orthorhombic AlNaTe2(010) (space group Pmc21) / DFT-r2SCAN / ionization potential (IP) 4.4 eV